{"formula": "gaseous Al(CH2tBu)Cl2", "case": "name: dichloro(neopentyl)aluminium", "xc": "CCSD(T)//ωB97X-D3(BJ)", "remark": "not checked against measurements", "adiabatic electron affinity [eV]": 0.88, "anion vertical detachment energy [eV]": 1.95}
{"formula": "gaseous Sn(Me-amd)2", "case": "name: bis(N,N'-dimethylacetamidinato)tin", "xc": "PBE0-D3(BJ)//ωB97X-D3(BJ)", "remark": "not checked against measurements; the ion is at best metastable; a dipole-bound anion wouldn't show in this basis", "adiabatic electron affinity (the anion is rearranged) [eV]": -0.04}